Calculated properties

ωB97M-V//r2SCAN+rVV10 gives the reaction O-[C5H13O2Si]* + Hf(NEtMe)4 → O-Hf(NEtMe)3* + [C5H13O2Si]NEtMe (Hf(NEtMe)4 = tetrakis(ethylmethylamido)hafnium) at a full inhibitor layer of trimethoxy(propyl)silane (bound by Si(nPr)(OMe)3 + H* → SiC5H13O2* + CH4O; 2.8 per nm²), less one molecule per cell, on amorphous SiO$_{2}$ surface bearing 4.1 OH groups per nm² (slab cell with a surface area of 1.45 nm²) (remark: not checked against measurements; one patch of a glass that a learned potential made; the slab has a lower form) a TS energy relative to separated reactants of 0.74 eV, a reaction energy before product desorption, relative to the separated reactants of 0.17 eV and a ΔE$_{rxn}$ (separated reactants → separated products) of -0.53 eV. rev-vdW-DF2//r2SCAN+rVV10 predicts that the reaction O-[C3H7Cl2Si]* + Hf(NMe2)4 → O-Hf(NMe2)3* + [C3H7Cl2Si]NMe2* (Hf(NMe2)4 = tetrakis(dimethylamido)hafnium) at a full inhibitor layer of trichloro(propyl)silane (bound by Si(nPr)Cl3 + H* → SiC3H7Cl2* + HCl; 2.5 per nm²), less one molecule per cell, on amorphous HfO$_{2}$ surface bearing 6.7 OH groups per nm² (slab cell with a surface area of 1.19 nm²) (remark: not checked against measurements; a higher saddle may lie on the way; an unconfirmed saddle; one patch of a glass that a learned potential made) has a TS energy relative to separated reactants of -0.12 eV and an activation barrier relative to the adsorbed state of 0.70 eV. optB88-vdW//r2SCAN+rVV10 gives the reaction O-H* + HfCl4 → O-HfCl3* + HCl on a-Si$_{2}$N$_{2}$O surface with 1.7 NH$_{2}$ nm⁻², 3.4 OH nm⁻² and 3.4 NH nm⁻² (slab cell with a surface area of 1.18 nm²) (remark: r2SCAN+rVV10 missed its lab check on barriers; its edge-sharing tetrahedra may be unusually reactive; one patch of a glass that a learned potential made; the saddle may be that of another motion; the slab has a lower form) a TS energy relative to separated reactants of -0.97 eV. HSE06-D3(BJ)//r2SCAN+rVV10 predicts that the reaction AsH3(g) → AsH2* + H* (dissociative adsorption) at the two atoms of one dimer (bare Si and bare Si) on clean Si(001)-2×1, with one As atom in the nearest like top site that isn't bonded to the site (2.36 nm² cell) (remark: r2SCAN+rVV10 missed its lab check on barriers; a lower path may exist) has a transition state energy with respect to the isolated reactants of -0.51 eV and a reverse activation barrier E$_{a}$(rev) of 2.14 eV. PBE0-D3(BJ) on r2SCAN+rVV10 geometries gives the reaction Si-C + HBr → Si-Br + H-C of one molecule with one Si-C bond in hydrogenated amorphous SiCN with 39 atomic percent hydrogen (simulated as Si$_{36}$N$_{22}$C$_{28}$H$_{54}$) (minimum encountered when sampling such bonds) (remark: barely checked against measurements; the glass is a bond-switching model; probably about 0.2 eV too low, to judge by coupled cluster on molecules; the molecule may have easier ways to react) an energy of the activated complex relative to the free gas and the bare glass of -0.22 eV. optB88-vdW//r2SCAN+rVV10 gives the reaction Ru(tmm)(CO)3 → Ru(tmm)(CO)2* + CO* (Ru(tmm)(CO)3 = tricarbonyl(trimethylenemethane)ruthenium) at a full inhibitor layer of 3-hexyne (bound by hexyne → C6H9* + ½ H2; 3.3 per nm²) on bare Mo(110) (1.54 nm² cell) (remark: not checked against measurements; from a constrained structure, not a true saddle) a TS energy relative to separated reactants of 1.34 eV, an activation barrier relative to the adsorbed state of 1.96 eV and a ΔE‡ shift of the TS level by the inhibitor (inhibited − uninhibited, best site on each) of 5.84 eV. HSE06-D3(BJ)//r2SCAN+rVV10 gives the reaction [C2H5O]* + MoO2Cl2 → Cl* + [C2H5O]MoO2Cl at a full inhibitor layer of ethanol (bound by EtOH + OH* → C2H5O* + H2O; 5.4 per nm²) on amorphous Al2O3 with 7.2 OH per nm² (1.11 nm² cell) (remark: not checked against measurements; an unconfirmed saddle; one patch of a glass that a learned potential made; the slab has a lower form) a TS energy relative to separated reactants of -0.62 eV and an activation barrier relative to the adsorbed state of 0.32 eV. optB88-vdW//r2SCAN+rVV10 gives the reaction Hf(NMe2)4 → Hf(NMe2)3* + NMe2* (Hf(NMe2)4 = tetrakis(dimethylamido)hafnium) at a full inhibitor layer of iodoethane (bound by EtI → C2H5* + I*; 2.7 per nm²) on clean (111) surface of copper (slab cell with a surface area of 1.48 nm²) (remark: not checked against measurements; an unconfirmed saddle; the inhibitors move aside, over an unknown barrier) a TS energy relative to separated reactants of 0.77 eV and an activation barrier relative to the adsorbed state of 1.66 eV. RPBE//r2SCAN+rVV10 gives the reaction PH3(g) → PH2* + H* (dissociative adsorption) at the two atoms of one dimer (bare Si and bare Si) on clean Si(001)-2×1, with one Ga atom in the nearest like top site that isn't bonded to the site (2.36 nm² cell) (remark: r2SCAN+rVV10 missed its lab check on barriers) a transition state energy with respect to the isolated reactants of 0.02 eV and a reverse activation barrier E$_{a}$(rev) of 1.78 eV. optB88-vdW//r2SCAN+rVV10 predicts that the reaction [C5H7O2]* + Hf(NMe2)4 → NMe2* + [C5H7O2]Hf(NMe2)3* (Hf(NMe2)4 = tetrakis(dimethylamido)hafnium) at a full inhibitor layer of acetylacetone (enol) (bound by Hacac + OH* → C5H7O2* + H2O; 3.0 per nm²) on monoclinic ZrO$_{2}$($\bar{1}$11), hydroxylated (4.5 bridging OH per nm²) (slab cell with a surface area of 1.33 nm²) (remark: not checked against measurements; from a constrained structure, not a true saddle) has a TS energy relative to separated reactants of 3.31 eV and an activation barrier relative to the adsorbed state of 4.10 eV. r2SCAN+rVV10 gives the reaction [C2H6N]* + Hf(OiPr)4 → OiPr* + [C2H6N]Hf(OiPr)3 (Hf(OiPr)4 = tetraisopropoxohafnium) at a full inhibitor layer of bis(dimethylamino)dimethylsilane (bound by SiMe2(NMe2)2 → SiC4H12N* + C2H6N*; 1.3 per nm²) on clean (110) surface of tungsten (slab cell with a surface area of 1.48 nm²) (remark: not checked against measurements; from a constrained structure, not a true saddle) a TS energy relative to separated reactants of 0.98 eV and an activation barrier relative to the adsorbed state of 1.95 eV. r2SCAN on r2SCAN+rVV10 geometries predicts that the reaction Si-O + NH3 → Si-NH2 + H-O of one molecule with one Si-O bond in fluorosilicate glass (SiOF) with 7% F (modelled as Si36F8O68) (at one 1.61 Å bond picked for a low transition state, with the attacked Si bonded to 1 F and 3 O, and the leaving O to 2 Si at an angle of 135° to the bond) (remark: barely checked against measurements; the glass is a bond-switching model; probably about 0.2 eV too low, to judge by coupled cluster on molecules) has an energy of the activated complex relative to the free gas and the bare glass of 0.89 eV. rev-vdW-DF2//r2SCAN+rVV10 gives the reaction HfCl4 → HfCl3* + Cl* at a full inhibitor layer of 3-hexyne (bound by hexyne → C6H9* + ½ H2; 2.8 per nm²), less one molecule per cell, on clean TiN (100) facet (slab cell with a surface area of 1.78 nm²) (remark: not checked against measurements; its electronic state is in doubt) a TS energy relative to separated reactants of -0.75 eV, an activation barrier relative to the adsorbed state of 0.88 eV, a ΔE‡ shift of the TS level by the inhibitor (inhibited − uninhibited, best site on each) of 0.91 eV and a reaction energy before product desorption, relative to the separated reactants of -0.80 eV. optB88-vdW//r2SCAN+rVV10 predicts that the reaction [C4H7O]* + Hf(NEtMe)4 → NEtMe* + [C4H7O]Hf(NEtMe)3* (Hf(NEtMe)4 = tetrakis(ethylmethylamido)hafnium) at a full inhibitor layer of butanal (bound by butanal → C4H7O* + ½ H2; 3.8 per nm²) on clean (0001) surface of ruthenium (slab cell with a surface area of 1.57 nm²) (remark: not checked against measurements; from a constrained structure, not a true saddle) has a TS energy relative to separated reactants of 0.94 eV and an activation barrier relative to the adsorbed state of 1.99 eV. PBE0-D3(BJ) on r2SCAN+rVV10 geometries predicts that the reaction Si-CH3 + HBr → Si-Br + CH4 of one molecule with one Si-CH3 bond in amorphous organosilicate dielectric (SiCOH) averaging 0.67 methyl groups per silicon atom (simulated as Si$_{27}$C$_{18}$O$_{45}$H$_{54}$) (for one 1.85 Å Si–C bond selected for low transition-state energy, attacked Si coordinated by 3 O and 1 C, leaving C by 3 H and 1 Si, at 110°, 111° and 112° to the breaking bond) (remark: barely checked against measurements; the glass is a bond-switching model; probably about 0.2 eV too low, to judge by coupled cluster on molecules) has an energy of the activated complex relative to the free gas and the bare glass of 1.26 eV and an activation energy E$_{a}$ from the lowest-energy pre-reaction state at the bond of 1.62 eV. PBE0-D3(BJ) on r2SCAN+rVV10 geometries predicts that the reaction Si-C + NH3 → Si-NH2 + H-C of one molecule with one Si-C bond in amorphous organosilicate dielectric (SiCOH) with a CH$_{2}$ bridge fraction of 0.25 (model composition Si$_{32}$C$_{16}$O$_{48}$H$_{32}$) (minimum encountered when sampling such bonds) (remark: barely checked against measurements; the glass is a bond-switching model; probably about 0.2 eV too low, to judge by coupled cluster on molecules) has an energy of the activated complex relative to the free gas and the bare glass of 1.54 eV.